W(C2H4) on W(110) was studied in rev-vdW-DF2, where its minimum W-W bond length between adsorbate and surface equals 2.46 angstrom, its smallest bond length between C of the adsorbate and W of the surface equals 2.25 angstrom, its smallest bond length between H of the adsorbate and W of the surface equals 2.10 angstrom, its largest C-H bond length inside the adsorbate equals 1.15 angstrom, its W–C bond length in the adsorbate equals 2.35 angstrom and its intra-adsorbate C–C bond length equals 1.51 angstrom.